Calculated properties

## (110) CoIrGe2 surface (No. 123), 4.1 Å film
PBEsol+SOC results
work function Φ: 4.99 eV

## (110) Al3Au2Ba surface (No. 12), 4.2 Å film
MS0 results
work function Φ: 2.54 eV

## (100) VAgK2Se4 surface (No. 70), 7.3 Å film
r²SCAN+D3(BJ)-ATM results
work function Φ: 4.14 eV

## (11-20) ZrHfAsP surface (No. 164), 3.7 Å film
HSE results
work function Φ: 4.62 eV

## (110) Al5PtIr4 surface (No. 123), 8.3 Å film
DFT-LDA results
work function Φ: 5.13 eV

## AlRu4Ti3, thin film exposing the (100) face, about 9 Å thick ({110} on the underlying cubic axes)
r²SCAN results
work function Φ: 4.60 eV

## TaPt (P4/nmm), (110) surface, 7.1 Å film
DFT-LDA results
work function Φ: 4.65 eV

## (0001) Cu6Co surface (No. 166), 14.4 Å film
GGA-PBEsol results
work function Φ: 4.99 eV